Simulation summary

Compound  Case  Theory  Remark  Zinc-67 nuclear quadrupole coupling constant (NQCC) [MHz]
diamond cubic elemental silicon  Te_Si-Zn_Si associate, charge +1, spin 1/2, about Cs symmetry, nucleus: Zn with 3 Si at 2.32 to 2.39 Å and 1 Te at 2.69 Å, part of the defect, 2.39 Å from the atom with the most spin  DD-PBE0 on HSE06 geometries  probably depends on the cell's size; the sign means little, as η is near 1  -34.4